{"compound": "RbMgCuTe2", "space_group": "#119", "system": "+3% uniaxial strain along [110]", "method": "OFR2", "total energy per atom referenced to zero strain [meV/atom]": 1.975, "applied uniaxial stress (σ > 0 for tension) [GPa]": 0.715}
{"compound": "anti-La2O3-type Mg3N2", "system": "+3% biaxial strain in the (11-20) plane", "method": "MACE-MPA-0 (machine-learned potential)", "total energy per atom referenced to zero strain [meV/atom]": 12.72, "half-trace of the in-plane stress tensor (compression negative) [GPa]": 5.597}